DFT results

an isolated pair of neutral Al and Nb atoms, lowest electronic state found / scalar-relativistic r2SCAN / highest occupied molecular orbital energy at a separation of 0.2 Å: -1.47 eV / highest occupied molecular orbital energy at a separation of 0.25 Å: -4.38 eV / highest occupied molecular orbital energy at a separation of 0.3 Å: -4.36 eV / highest occupied molecular orbital energy at a separation of 0.35 Å: -4.01 eV / highest occupied molecular orbital energy at a separation of 0.4 Å: -3.61 eV / highest occupied molecular orbital energy at a separation of 0.45 Å: -3.03 eV
an isolated pair of neutral N and Ga atoms, lowest electronic state found / scalar-relativistic r2SCAN / highest occupied molecular orbital energy at a separation of 0.125 Å: -3.60 eV / highest occupied molecular orbital energy at a separation of 0.15 Å: -4.61 eV / highest occupied molecular orbital energy at a separation of 0.2 Å: -4.70 eV / highest occupied molecular orbital energy at a separation of 0.25 Å: -4.34 eV / highest occupied molecular orbital energy at a separation of 0.3 Å: -4.08 eV / highest occupied molecular orbital energy at a separation of 0.35 Å: -4.73 eV
Mo–Pt pair (neutral atoms, isolated), lowest-energy electronic state found / scalar-relativistic r2SCAN / highest occupied molecular orbital energy at a separation of 1.4 Å: -3.16 eV / highest occupied molecular orbital energy at a separation of 1.5 Å: -3.24 eV / highest occupied molecular orbital energy at a separation of 1.6 Å: -3.28 eV / highest occupied molecular orbital energy at a separation of 1.8 Å: -3.79 eV / highest occupied molecular orbital energy at a separation of 2 Å: -4.20 eV / highest occupied molecular orbital energy at a separation of 2.2 Å: -4.49 eV
C–Ne pair (neutral atoms, isolated), lowest-energy electronic state found / scalar-relativistic r2SCAN / highest occupied molecular orbital energy at a separation of 2.2 Å: -6.37 eV / highest occupied molecular orbital energy at a separation of 2.4 Å: -6.46 eV